{"formula": "UNi2In", "sg": "Fm-3m", "case": "Zr substituting for U, 1/8 substitution", "xc": "r2SCAN", "density of electronic states g(E) within roughly 0.4 eV on either side of the Fermi level [states/eV per atom]": 1.363}
{"formula": "Hf2InC MAX phase", "case": "neutral vacant C site, 32-site supercell", "xc": "PBEsol", "density of electronic states g(E) within roughly 0.4 eV on either side of the Fermi level [states/eV per atom]": 0.339}
{"formula": "IrAl3", "sg": "P63/mmc", "case": "Pd substituting for Ir, dopant: Pd, 25%", "xc": "PBEsol", "density of electronic states g(E) within roughly 0.4 eV on either side of the Fermi level [states/eV per atom]": 0.268}
{"formula": "Zr2InN MAX phase", "case": "C substituting for N, 1/8 substitution", "xc": "HSE06", "density of electronic states g(E) within roughly 0.4 eV on either side of the Fermi level [states/eV per atom]": 0.331}
{"formula": "Sc4AgCu", "sg": "P4/mmm", "case": "Pt substituting for Cu, 1/4 substitution", "xc": "PBEsol", "density of electronic states g(E) within roughly 0.4 eV on either side of the Fermi level [states/eV per atom]": 1.273, "spin polarization P close to the Fermi level [%]": 7.20, "total magnetic moment per cell [Bohr magnetons]": 5.967, "largest local magnetic moment (spin contribution) [Bohr magnetons]": 0.308}
{"formula": "Mo2Re2S7Se", "sg": "Pm", "case": "neutral vacant S site (site 1 of 7), 24-site supercell", "xc": "HSE06+D3(BJ)", "density of electronic states g(E) within roughly 0.4 eV on either side of the Fermi level [states/eV per atom]": 0.269}
{"formula": "RbLiHgF6", "sg": "P312", "xc": "optB88-vdW", "density of electronic states g(E) within roughly 0.4 eV on either side of the Fermi level [states/eV per atom]": 0.606}
{"formula": "Cd4SnS4Se", "sg": "R3m", "xc": "PBEsol", "remark": "doubtful: it relaxed to a cell whose proportions differ from the given one's by over 8%", "density of electronic states g(E) within roughly 0.4 eV on either side of the Fermi level [states/eV per atom]": 0.103}
{"formula": "Fe8Ga", "sg": "I4/mmm", "case": "neutral vacant Fe site (8-fold site), 27-site supercell", "xc": "HISS", "density of electronic states g(E) within roughly 0.4 eV on either side of the Fermi level [states/eV per atom]": 0.287, "spin polarization P close to the Fermi level [%]": -19.64, "total magnetic moment per cell [Bohr magnetons]": 66.36, "largest local magnetic moment (spin contribution) [Bohr magnetons]": 3.188}
{"formula": "Ti2CoCuAl4", "sg": "R-3m", "xc": "HISS", "density of electronic states g(E) within roughly 0.4 eV on either side of the Fermi level [states/eV per atom]": 0.488}
{"formula": "FeCo3Al2", "sg": "P4/mmm", "case": "Ir substituting for Co (8-fold site), 1/12 substitution", "xc": "PBEsol", "remark": "doubtful: the average over energy may be far from the value at the Fermi level itself, and can even change the other way", "density of electronic states g(E) within roughly 0.4 eV on either side of the Fermi level [states/eV per atom]": 0.466, "spin polarization P close to the Fermi level [%]": -11.60}
{"formula": "Pt7Ge", "sg": "Fm-3m", "case": "neutral Ge-on-Pt antisite (next to 12 Pt), 32-atom cell", "xc": "PBEsol", "density of electronic states g(E) within roughly 0.4 eV on either side of the Fermi level [states/eV per atom]": 0.860}
{"formula": "Mo3Al8", "sg": "C2/m", "case": "Au substituting for Mo (11-fold site), dopant: Au, 11.1%", "xc": "HSE06", "density of electronic states g(E) within roughly 0.4 eV on either side of the Fermi level [states/eV per atom]": 0.179}
{"formula": "ordered CaMg0.5Zn1.5", "sg": "R-3m", "case": "Cd substituting for Zn, 1/12 substitution", "xc": "HSE06", "density of electronic states g(E) within roughly 0.4 eV on either side of the Fermi level [states/eV per atom]": 0.492}
{"formula": "Ni3Si", "sg": "Pm-3m", "xc": "LDA (VWN)", "density of electronic states g(E) within roughly 0.4 eV on either side of the Fermi level [states/eV per atom]": 0.629}
{"formula": "WIrCo2", "sg": "Ama2", "xc": "HSE12s", "density of electronic states g(E) within roughly 0.4 eV on either side of the Fermi level [states/eV per atom]": 0.377, "spin polarization P close to the Fermi level [%]": 29.05, "largest local magnetic moment (spin contribution) [Bohr magnetons]": 2.075}
{"formula": "Sc2AuAl3", "sg": "P63/mmc", "xc": "r²SCAN+SOC", "density of electronic states g(E) within roughly 0.4 eV on either side of the Fermi level [states/eV per atom]": 0.717}
{"formula": "NbV3Au2", "sg": "Amm2", "xc": "TPSS", "density of electronic states g(E) within roughly 0.4 eV on either side of the Fermi level [states/eV per atom]": 0.847}
{"formula": "Sc7BiTe2Se2", "sg": "P1", "case": "closely spaced impurity pair", "xc": "PBEsol", "density of electronic states g(E) within roughly 0.4 eV on either side of the Fermi level [states/eV per atom]": 0.906}
{"formula": "SrMg6In6", "sg": "C2/m", "case": "neutral vacant Mg site (site 3 of 3), 26-site supercell", "xc": "r2SCAN", "density of electronic states g(E) within roughly 0.4 eV on either side of the Fermi level [states/eV per atom]": 0.398}
{"formula": "YRu6As4", "sg": "P-6m2", "case": "Si substituting for As (9-fold site), 1/12 substitution", "xc": "vdW-DF3-opt1", "density of electronic states g(E) within roughly 0.4 eV on either side of the Fermi level [states/eV per atom]": 0.613}
{"formula": "Mn2FePt2Ni7", "sg": "Cmmm", "case": "neutral vacant Pt site, 24-site supercell", "xc": "r2SCAN", "density of electronic states g(E) within roughly 0.4 eV on either side of the Fermi level [states/eV per atom]": 0.620, "spin polarization P close to the Fermi level [%]": -43.23, "total magnetic moment per cell [Bohr magnetons]": 31.75, "largest local magnetic moment (spin contribution) [Bohr magnetons]": 3.833}
{"formula": "Hf6TiC5N2", "sg": "Cm", "case": "neutral vacant N site (next to 6 Hf), 42-site supercell", "xc": "PBEsol", "density of electronic states g(E) within roughly 0.4 eV on either side of the Fermi level [states/eV per atom]": 0.200}
{"formula": "Ru3Ir2", "sg": "P-6m2", "case": "Au substituting for Ir (site 1 of 2), 25% Au", "xc": "LDA", "density of electronic states g(E) within roughly 0.4 eV on either side of the Fermi level [states/eV per atom]": 0.921}